V2ZrHfSe8 (P2/m), at 1 GPa | HSE06+D3(BJ) | largest spin moment on one atom: 1.405 μB